Computed values

Crystal, Symmetry, Functional, Mass per unit volume [g/cc], Nearest-neighbor distance averaged over all atoms [Å], Lattice parameter a [Å], c-axis lattice parameter [Å], Mean distance between the erbium site and the 14 closest atoms [Å]
Er2PdAg, P4/mmm, DFT-PBEsol, 10.53, 3.018, 3.500, 7.067, 3.243